With r²SCAN, we obtain for Mo1 V3 (space group Cmcm) a N(E) within ~0.2 eV of EF of 1.293 states/eV per atom.

Calculations on Mo1 Nb1 S3 Se1 (space group P3m1) (+1.5% uniaxial strain along [11-20]) with HSE06+D3(BJ) yield a N(E) within ~0.2 eV of EF of 0.368 states/eV per atom, a strain-induced change in total energy of 2.460 meV/atom and an applied uniaxial stress (σ > 0 for tension) of 2.862 GPa.

With LAK, we obtain for BaRh2GaAs (space group I4mm) (+1% biaxial strain in the (100) plane) a N(E) within ~0.2 eV of EF of 0.256 states/eV per atom.

Calculations on Ag1 Hf2 Pd1 (space group P4/mmm) with r²SCAN (remark: doubtful) yield a N(E) within ~0.2 eV of EF of 0.974 states/eV per atom and an average electron speed at the Fermi level of 3.728 10⁵ m/s.